First-principles data

bare α-Al2O3(0001), surface O atom (bonded to 2 Al, and to Si of the adsorbate; 0.3 Å above the adsorbate-free surface's top heavy atom) beside intact adsorbed SiH2(NMe2)2, coverage 0.73 per nm² by r²SCAN+rVV10 (remark: partly dissociated, with a bond stretched by over 18%; a bond of the surface opens) => shortest bond length O-Al 1.85 Å, longest bond length O-Al 1.95 Å, bond length O-Si (to the adsorbate) 1.73 Å